formula  space group  case  method  result
monoclinic BeNO2P  #4  -  HSE06  computed minimum vertical gap between the valence and conduction bands 7.79 eV
MgZnS2  P-4m2  bands: hse06, direction: fastest, kelvin: 300, field: 100, length: 50  ensemble Monte Carlo (on r2SCAN's valleys corrected by HSE06)  average electron transit velocity for the first 50 nm traveled in a 100 kV/cm field 1.40 10⁷ cm/s; longitudinal electron mobility (∥ E, Monte Carlo) 280 cm²/(V s)